{"compound": "CaGa2Se2Te2", "space_group": "Cccm", "method": "HISS", "electron effective mass [electron masses]": 0.33}
{"compound": "PbB2ZrO6", "space_group": "R-3", "method": "TASK", "remark": "doubtful", "electron effective mass [electron masses]": 1.64}
{"compound": "Sc2GaAl2N5", "space_group": "I-4m2", "method": "DFT (r2SCAN)", "electron effective mass [electron masses]": 0.83}
{"compound": "thiourea (CH4N2S)", "space_group": "Pnma", "system": "external pressure of 4 GPa", "method": "r2SCAN+D4", "electron effective mass [electron masses]": 1.24}
{"compound": "In3AsS3", "space_group": "Cm", "method": "DFT (r2SCAN)", "electron effective mass [electron masses]": 0.14}
{"compound": "Mg2In2O5", "space_group": "P6_3/mmc", "method": "DFT (PBEsol)", "electron effective mass [electron masses]": 0.24}
{"compound": "Sr3Bi2O4Te2", "space_group": "R-3m", "method": "DFT (LDA)", "electron effective mass [electron masses]": 0.47}
{"compound": "PbHfN2", "space_group": "P4/nmm", "system": "cell parameters taken from BaHfN2", "method": "hybrid DFT (HSE06)", "electron effective mass [electron masses]": 0.26}
{"compound": "Cd3Hg2ZnSe6", "space_group": "P3m1", "method": "TASK", "electron effective mass [electron masses]": 0.11}
{"compound": "Ge2H7N3O2", "space_group": "P-1", "method": "rVV10", "electron effective mass [electron masses]": 1.35}
{"compound": "CoAsO4", "space_group": "Pnc2", "method": "rev-vdW-DF2", "remark": "doubtful: two programs disagree under rev-vdW-DF2", "electron effective mass [electron masses]": 1.21}
{"compound": "Ga4TeSe3", "space_group": "Cm", "system": "under uniaxial strain of +2.4% in the [010] direction", "method": "rev-vdW-DF2", "electron effective mass [electron masses]": 0.08}
{"compound": "Ca2LaNbO6", "space_group": "P21/c", "system": "+0.5% uniaxial strain along [001]", "method": "DFT (r2SCAN)", "electron effective mass [electron masses]": 1.17}
{"compound": "KNbO3", "space_group": "Amm2", "method": "AM05", "electron effective mass [electron masses]": 0.50}
{"compound": "ScHSSe", "space_group": "Cmc2_1", "system": "ε_biax = +1% in the (010) plane", "method": "r2SCAN+rVV10", "electron effective mass [electron masses]": 1.04}
{"compound": "Ba2MgHgO4", "space_group": "P2/m", "method": "DFT (PBEsol)", "remark": "doubtful", "electron effective mass [electron masses]": 1.16}
{"compound": "NaCu2VS4", "space_group": "P-42m", "system": "+1.2% uniaxial strain along [110]", "method": "DFT (PBEsol)", "electron effective mass [electron masses]": 2.72}
{"compound": "Ba2SrPbTe4", "space_group": "P2/m", "method": "hybrid DFT (HSE06)", "remark": "doubtful", "electron effective mass [electron masses]": 0.39}
{"compound": "BaSrTl4O4", "space_group": "P2/m", "method": "hybrid DFT (HSE06)", "electron effective mass [electron masses]": 0.32}
{"compound": "Ba2CoZnO2S2", "space_group": "P3m1", "system": "+3.6% biaxial strain in (0001), no Poisson relaxation", "method": "DFT (r2SCAN)", "electron effective mass [electron masses]": 2.72}
{"compound": "YTaBi2O8", "space_group": "Imm2", "method": "DFT (r2SCAN)", "electron effective mass [electron masses]": 0.69}
{"compound": "In2BAl2P5", "space_group": "I-4m2", "method": "DFT (PBEsol)", "electron effective mass [electron masses]": 0.31}
{"compound": "AgBiTe", "space_group": "C2/c", "method": "r2SCAN+SOC", "electron effective mass [electron masses]": 0.22}
{"compound": "Ba2SrTi3O9", "space_group": "Cm", "method": "TPSS", "electron effective mass [electron masses]": 0.81}
{"compound": "Y2C3N6", "space_group": "C2/m", "system": "ε_biax = -2.4% in the (001) plane", "method": "DFT (PBEsol)", "electron effective mass [electron masses]": 0.79}
{"compound": "Sc2CuAgO4", "space_group": "C2/m", "system": "external pressure of 1.5 GPa", "method": "DFT (r2SCAN)", "electron effective mass [electron masses]": 0.68}
{"compound": "LaGeTe3", "space_group": "P-31m", "method": "rev-vdW-DF2", "electron effective mass [electron masses]": 0.46}
{"compound": "YLuAl2O6", "space_group": "P-3m1", "system": "under uniaxial strain of -1% in the [1-100] direction", "method": "DFT (PBEsol)", "electron effective mass [electron masses]": 0.38}
{"compound": "MgCd2ZnTe4", "space_group": "R3m", "system": "-2.25% biaxial strain in the (0001) plane, other dimensions held", "method": "DFT (PBEsol)", "electron effective mass [electron masses]": 0.10}
{"compound": "ilmenite ZnSnO3", "system": "under uniaxial strain of -3% in the [0001] direction", "method": "TASK", "electron effective mass [electron masses]": 0.26}
{"compound": "C16H4Cl4N4", "space_group": "P-1", "system": "+1% biaxial strain in the (010) plane, other dimensions held", "method": "r2SCAN+D3(BJ)", "remark": "doubtful", "electron effective mass [electron masses]": 5.05}
{"compound": "ZrTeFI", "space_group": "R3m", "method": "r2SCAN+D3(BJ)", "electron effective mass [electron masses]": 1.13}